Ti$_{3}$MnS$_{6}$ [P-31c] by DFT (r2SCAN) → plasma frequency 2.22 eV, rms Fermi velocity 2.75 ×10⁵ m/s, resistivity times mean free path 28.9 ×10⁻¹⁶ Ω m², lowest plasma frequency 1.16 eV, highest plasma frequency 2.60 eV, resistivity times mean free path along best axis 21.6 ×10⁻¹⁶ Ω m²
Zn$_{3}$Pd$_{2}$Nb [P4/mmm] by DFT (r2SCAN) → plasma frequency 4.89 eV, rms Fermi velocity 6.85 ×10⁵ m/s, resistivity times mean free path 15.0 ×10⁻¹⁶ Ω m², lowest plasma frequency 4.32 eV, highest plasma frequency 5.15 eV, resistivity times mean free path along best axis 13.2 ×10⁻¹⁶ Ω m²
Pd8Sb2Te [C2/m] by DFT (r2SCAN) → plasma frequency 3.73 eV, rms Fermi velocity 4.83 ×10⁵ m/s, resistivity times mean free path 18.6 ×10⁻¹⁶ Ω m², lowest plasma frequency 2.82 eV, highest plasma frequency 4.17 eV, resistivity times mean free path along best axis 14.8 ×10⁻¹⁶ Ω m²
Co$_{2}$TaB$_{2}$ [P2$_{1}$/m] by DFT (r2SCAN) → plasma frequency 3.18 eV, rms Fermi velocity 2.88 ×10⁵ m/s, resistivity times mean free path 15.3 ×10⁻¹⁶ Ω m², lowest plasma frequency 2.68 eV, highest plasma frequency 3.65 eV, resistivity times mean free path along best axis 13.7 ×10⁻¹⁶ Ω m²
Ga$_{4}$NiY [Cmcm] by DFT (r2SCAN) → plasma frequency 4.78 eV, rms Fermi velocity 7.01 ×10⁵ m/s, resistivity times mean free path 16.3 ×10⁻¹⁶ Ω m², lowest plasma frequency 3.60 eV, highest plasma frequency 5.45 eV, resistivity times mean free path along best axis 13.3 ×10⁻¹⁶ Ω m²
Mn$_{8}$Ta$_{3}$Si [P3m1] by DFT (r2SCAN) → plasma frequency 1.20 eV, rms Fermi velocity 0.97 ×10⁵ m/s, resistivity times mean free path 36.4 ×10⁻¹⁶ Ω m², lowest plasma frequency 1.16 eV, highest plasma frequency 1.22 eV, resistivity times mean free path along best axis 35.8 ×10⁻¹⁶ Ω m²
Nb$_{2}$TiGe$_{2}$ [P4/mbm] by DFT (r2SCAN) → plasma frequency 2.25 eV, rms Fermi velocity 3.42 ×10⁵ m/s, resistivity times mean free path 35.4 ×10⁻¹⁶ Ω m², lowest plasma frequency 2.11 eV, highest plasma frequency 2.52 eV, resistivity times mean free path along best axis 28.3 ×10⁻¹⁶ Ω m²
Y2Co2NiB6 [Cmmm] by DFT (r2SCAN) → plasma frequency 3.24 eV, rms Fermi velocity 3.55 ×10⁵ m/s, resistivity times mean free path 17.6 ×10⁻¹⁶ Ω m², lowest plasma frequency 2.82 eV, highest plasma frequency 3.64 eV, resistivity times mean free path along best axis 13.7 ×10⁻¹⁶ Ω m²
ordered LaRh$_{2}$Ge$_{1.5}$Si$_{0.5}$ [P-4m2] by DFT (r2SCAN) → plasma frequency 4.04 eV, rms Fermi velocity 4.34 ×10⁵ m/s, resistivity times mean free path 13.9 ×10⁻¹⁶ Ω m², lowest plasma frequency 2.32 eV, highest plasma frequency 4.67 eV, resistivity times mean free path along best axis 10.6 ×10⁻¹⁶ Ω m²
RuFeZrSc [F-43m] by DFT (r2SCAN) → plasma frequency 5.29 eV, rms Fermi velocity 6.19 ×10⁵ m/s, resistivity times mean free path 11.0 ×10⁻¹⁶ Ω m², spin polarisation of current 1 %
Mn2Pd5Ge [Pbam] by DFT (r2SCAN) → plasma frequency 2.95 eV, rms Fermi velocity 4.92 ×10⁵ m/s, resistivity times mean free path 30.1 ×10⁻¹⁶ Ω m², lowest plasma frequency 2.78 eV, highest plasma frequency 3.11 eV, resistivity times mean free path along best axis 27.5 ×10⁻¹⁶ Ω m²
CrMo$_{6}$Nb [Amm2] by DFT (r2SCAN) → plasma frequency 6.11 eV, rms Fermi velocity 7.18 ×10⁵ m/s, resistivity times mean free path 10.2 ×10⁻¹⁶ Ω m², lowest plasma frequency 6.02 eV, highest plasma frequency 6.25 eV, resistivity times mean free path along best axis 9.92 ×10⁻¹⁶ Ω m²
YRhPdZn [F-43m] by DFT (r2SCAN) → plasma frequency 4.41 eV, rms Fermi velocity 4.59 ×10⁵ m/s, resistivity times mean free path 13.7 ×10⁻¹⁶ Ω m²
InLa$_{2}$Te [Pmmm] by r2SCAN+rVV10 → plasma frequency 3.04 eV, rms Fermi velocity 4.24 ×10⁵ m/s, resistivity times mean free path 23.9 ×10⁻¹⁶ Ω m², lowest plasma frequency 2.54 eV, highest plasma frequency 3.37 eV, resistivity times mean free path along best axis 20.2 ×10⁻¹⁶ Ω m²
Zr2Zn [I4/mmm] by DFT (r2SCAN) → plasma frequency 4.05 eV, rms Fermi velocity 3.71 ×10⁵ m/s, resistivity times mean free path 12.0 ×10⁻¹⁶ Ω m², lowest plasma frequency 3.33 eV, highest plasma frequency 4.37 eV, resistivity times mean free path along best axis 10.5 ×10⁻¹⁶ Ω m²
EuTlS$_{2}$ [R-3m] by r2SCAN+rVV10 → plasma frequency 1.13 eV, rms Fermi velocity 1.37 ×10⁵ m/s, resistivity times mean free path 56.2 ×10⁻¹⁶ Ω m², lowest plasma frequency 0.60 eV, highest plasma frequency 1.32 eV, resistivity times mean free path along best axis 41.4 ×10⁻¹⁶ Ω m²